[LDA (VWN)] Pd6SiGe2 in P-6: N(E) within ~0.4 eV of EF = 0.227 states/eV per atom
[WC] Hf3ZrO8 in I-42m, neutral Hf vacancy (site 2 of 2), 24-atom cell, from the pure elements (remark: doubtful: it includes the strain energy of another functional's geometry): E_f = 17.1 eV
[rev-vdW-DF2] Ta2WNbMo2C3N3 in Cm: V/N = 10 Å^3/atom
[PBE] monoclinic HfO2, (001) facet, thickness t = 13.2 Å: computed Eg = 3.8 eV; vs measured: bulk HfO2 (monoclinic, P21/c): band gap 5.7 eV
[PBEsol] Sc3AlGa4O12 in R3: electron effective mass m* = 0.43 m0
[r2SCAN] GaAlAs2 in Cm, V_{As}[0] (site 2 of 6), simulation box of 36 atoms: average outward movement of the atoms coordinating the defect site = -0.217 Å, largest displacement of a host atom = 0.348 Å
[PBEsol] Pb2TeS in R-3m, Cl_{S}, 1 of 7 replaced: substitution energy E_sub = -0.1 eV
[r2SCAN] InGa3Al2N6 in P-4m2, Hg_{In}, 1 of 4 replaced: substitution energy E_sub = 3.3 eV